{"compound": "Ni4Ta2O9", "space_group": "P-3c1", "method": "DFT (r2SCAN)", "density [g/cm³]": 7.83, "energy above competing phases [meV/atom]": 19, "cohesive energy [eV/atom]": 6.07}
{"compound": "G-phase Al16Ni7Ti6", "method": "DFT (r2SCAN)", "density [g/cm³]": 4.64, "energy above competing phases [meV/atom]": -29, "cohesive energy [eV/atom]": 4.68, "states at Fermi level [per eV per atom]": 0.35}
{"compound": "cubic CaF3Rb", "method": "DFT (r2SCAN)", "density [g/cm³]": 3.44, "energy above competing phases [meV/atom]": -7, "cohesive energy [eV/atom]": 4.81, "experiment": "density 3.429 g/cm³ (cubic perovskite, 298 K, X-ray density)"}
{"compound": "GdO4V2", "space_group": "#141", "method": "DFT (r2SCAN)", "density [g/cm³]": 6.71, "energy above competing phases [meV/atom]": 50, "cohesive energy [eV/atom]": 6.45}
{"compound": "Tc2WZr", "space_group": "#225", "method": "DFT (r2SCAN)", "density [g/cm³]": 12.10, "energy above competing phases [meV/atom]": -39, "cohesive energy [eV/atom]": 6.85, "states at Fermi level [per eV per atom]": 0.28}
{"compound": "Rh3Y", "space_group": "#194", "method": "DFT (r2SCAN)", "density [g/cm³]": 9.65, "energy above competing phases [meV/atom]": -18, "cohesive energy [eV/atom]": 5.71, "states at Fermi level [per eV per atom]": 0.81}
{"compound": "Al2Ge2La3", "space_group": "#71", "system": "spin-restricted", "method": "DFT (r2SCAN)", "density [g/cm³]": 5.57, "cohesive energy [eV/atom]": 4.61, "states at Fermi level [per eV per atom]": 0.933}
{"compound": "Ag4Se2Te", "space_group": "#12", "method": "DFT (r2SCAN)", "density [g/cm³]": 6.89, "energy above competing phases [meV/atom]": 62, "cohesive energy [eV/atom]": 2.74}
{"compound": "FeSb2", "space_group": "Pnnm", "method": "DFT (r2SCAN)", "density [g/cm³]": 7.84, "energy above competing phases [meV/atom]": 74, "cohesive energy [eV/atom]": 3.18, "states at Fermi level [per eV per atom]": 0.29, "experiment": "density 8.27 g/cm³ (marcasite, from X-ray cell)"}
{"compound": "AsCaNSr2", "space_group": "#74", "method": "r2SCAN+rVV10", "density [g/cm³]": 4.16, "energy above competing phases [meV/atom]": 16, "cohesive energy [eV/atom]": 3.98}
{"compound": "K2Zn(SO4)2·6H2O", "space_group": "#14", "method": "r2SCAN+U+rVV10", "density [g/cm³]": 2.35, "energy above competing phases [meV/atom]": -6, "experiment": "density 2.2458 g/cm³ (293 K)"}
{"compound": "chalcopyrite CdGeP2", "method": "r2SCAN+rVV10", "density [g/cm³]": 4.62, "energy above competing phases [meV/atom]": -24, "cohesive energy [eV/atom]": 3.28, "experiment": "density 4.618 g/cm³ (chalcopyrite, X-ray)"}
{"compound": "C3O2Ti6", "space_group": "#12", "method": "DFT (r2SCAN)", "density [g/cm³]": 4.98, "energy above competing phases [meV/atom]": -40, "cohesive energy [eV/atom]": 6.83, "states at Fermi level [per eV per atom]": 0.31}
{"compound": "K2O3Zr", "space_group": "#62", "method": "DFT (r2SCAN)", "density [g/cm³]": 3.38, "energy above competing phases [meV/atom]": 6, "cohesive energy [eV/atom]": 5.33, "experiment": "density 3.3 g/cm³ (single crystal, X-ray density, X-ray diffraction)"}
{"compound": "Ga2Se2Te", "space_group": "#109", "method": "DFT (r2SCAN)", "density [g/cm³]": 4.84, "energy above competing phases [meV/atom]": -18, "cohesive energy [eV/atom]": 3.22}
{"compound": "F6Rb3Sc", "space_group": "#225", "method": "DFT (r2SCAN)", "density [g/cm³]": 3.48, "energy above competing phases [meV/atom]": 30, "cohesive energy [eV/atom]": 4.67}
{"compound": "Ruddlesden–Popper O7Sr3Zr2", "space_group": "#36", "method": "DFT (r2SCAN)", "density [g/cm³]": 5.21, "energy above competing phases [meV/atom]": 7, "cohesive energy [eV/atom]": 6.54}
{"compound": "CSnTi3", "space_group": "#63", "method": "DFT (r2SCAN)", "density [g/cm³]": 5.91, "energy above competing phases [meV/atom]": -28, "cohesive energy [eV/atom]": 5.69, "states at Fermi level [per eV per atom]": 0.54}
{"compound": "D88 Si3Zr5", "method": "DFT (r2SCAN)", "density [g/cm³]": 5.82, "energy above competing phases [meV/atom]": 22, "cohesive energy [eV/atom]": 6.17, "states at Fermi level [per eV per atom]": 0.37, "experiment": "density 5.99 g/cm³"}
{"compound": "CdSe4Zn3", "space_group": "#215", "method": "r2SCAN+rVV10", "density [g/cm³]": 5.44, "energy above competing phases [meV/atom]": 14, "cohesive energy [eV/atom]": 2.94}
{"compound": "CuSbSe", "space_group": "#31", "method": "optB86b-vdW", "density [g/cm³]": 6.85, "energy above competing phases [meV/atom]": 50, "states at Fermi level [per eV per atom]": 0.35}
{"compound": "CF2N2Sr2", "space_group": "#164", "method": "r2SCAN+rVV10", "density [g/cm³]": 3.62, "energy above competing phases [meV/atom]": 9, "cohesive energy [eV/atom]": 5.69}
{"compound": "Al2Cs2O7Sb2", "space_group": "#164", "method": "DFT (r2SCAN)", "density [g/cm³]": 4.41, "energy above competing phases [meV/atom]": -46, "cohesive energy [eV/atom]": 4.90}
{"compound": "Au2RhSn", "space_group": "#123", "method": "DFT (r2SCAN)", "density [g/cm³]": 14.83, "cohesive energy [eV/atom]": 3.97, "states at Fermi level [per eV per atom]": 0.563}
{"compound": "Bi12O20Ti", "space_group": "#197", "method": "DFT (r2SCAN)", "density [g/cm³]": 8.96, "energy above competing phases [meV/atom]": -8, "cohesive energy [eV/atom]": 4.18, "experiment": "density 9074 kg/m³, or 9.074 g/cm³"}
{"compound": "AlSn3Zr5", "space_group": "#193", "method": "DFT (r2SCAN)", "density [g/cm³]": 7.19, "energy above competing phases [meV/atom]": -23, "cohesive energy [eV/atom]": 5.28, "states at Fermi level [per eV per atom]": 0.64}
{"compound": "Fe2GaV", "space_group": "#225", "method": "DFT (r2SCAN)", "density [g/cm³]": 7.93, "energy above competing phases [meV/atom]": 18, "cohesive energy [eV/atom]": 4.37, "states at Fermi level [per eV per atom]": 0.35}
{"compound": "hauerite (MnS2)", "method": "DFT (r2SCAN)", "density [g/cm³]": 3.56, "energy above competing phases [meV/atom]": 64, "cohesive energy [eV/atom]": 3.76, "experiment": "density 3.463 g/cm³ (hauerite (pyrite type), natural mineral, specific gravity)"}
{"compound": "BiGd3O3", "space_group": "#12", "method": "DFT (r2SCAN)", "density [g/cm³]": 8.81, "energy above competing phases [meV/atom]": 8, "cohesive energy [eV/atom]": 6.23}
{"compound": "O2SY2", "space_group": "#139", "method": "DFT (r2SCAN)", "density [g/cm³]": 4.77, "cohesive energy [eV/atom]": 6.75, "experiment": "O2SY2 (P-3m1): density 4.86 g/cm³"}
{"compound": "Hf5CuSn3", "space_group": "P63/mcm", "method": "DFT (r2SCAN)", "density [g/cm³]": 11.92, "energy above competing phases [meV/atom]": -15, "cohesive energy [eV/atom]": 5.50, "states at Fermi level [per eV per atom]": 0.75}
{"compound": "AgAlZn", "space_group": "#156", "method": "DFT (r2SCAN)", "density [g/cm³]": 7.01, "energy above competing phases [meV/atom]": 36, "cohesive energy [eV/atom]": 2.64, "states at Fermi level [per eV per atom]": 0.29}